First-principles data

Al7Ca3Ir4 in C2/m / DFT (r2SCAN) / mean Bader basin volume V_Bader of Ca: 12.7 Å3 / mean Bader basin volume V_Bader of Ir: 37.3 Å3 / mean Bader basin volume V_Bader of Al: 9.7 Å3
Nb5Se8 in C2/m / DFT (r2SCAN) / mean Bader basin volume V_Bader of Nb: 14.3 Å3 / mean Bader basin volume V_Bader of Se: 26.2 Å3
NiPt3W in C2/c / DFT (r2SCAN) / mean Bader basin volume V_Bader of W: 12.8 Å3 / mean Bader basin volume V_Bader of Ni: 10.5 Å3 / mean Bader basin volume V_Bader of Pt: 16.2 Å3
Al3Cu4 in R-3 / DFT (r2SCAN) / mean Bader basin volume V_Bader of Cu: 16.5 Å3 / mean Bader basin volume V_Bader of Al: 7.5 Å3
Ta2Nb5Pt in I4/mmm / DFT (r2SCAN) / mean Bader basin volume V_Bader of Ta: 18.2 Å3 / mean Bader basin volume V_Bader of Nb: 16.2 Å3 / mean Bader basin volume V_Bader of Pt: 23.1 Å3
F12NaRb4Zn3 in Im-3m / DFT (r2SCAN) / mean Bader basin volume V_Bader of Rb: 22.3 Å3 / mean Bader basin volume V_Bader of Na: 7.7 Å3 / mean Bader basin volume V_Bader of Zn: 8.1 Å3 / mean Bader basin volume V_Bader of F: 13.8 Å3
Co3SnZr2 in P63/mmc / DFT (r2SCAN) / mean Bader basin volume V_Bader of Zr: 14.9 Å3 / mean Bader basin volume V_Bader of Co: 15.2 Å3 / mean Bader basin volume V_Bader of Sn: 21.0 Å3
Ag4CuF6 in P4/mnc / r²SCAN+U / mean Bader basin volume V_Bader of Ag: 17.4 Å3 / mean Bader basin volume V_Bader of Cu: 8.1 Å3 / mean Bader basin volume V_Bader of F: 12.2 Å3